Calculations on cleavage along a (0001) plane doped with Ga at Ru sites in ruthenium (space group #194) (3.95 Ga atoms/nm² (1 per 4 primitive surface cells), charge-neutral supercell, cleaved between atomic layers 2.13 Å apart) with PBEsol on rescaled r2SCAN geometries (remark: the same calculation in r2SCAN missed its lab check; may be of another magnetic state) yield a change in the relaxed work of separation per Ga atom (its segregation energy from the crystal to the new surface, negative if it embrittles) of -1.40 eV and a relative change in the relaxed work of separation (from the pure crystal's) of -14.6 %.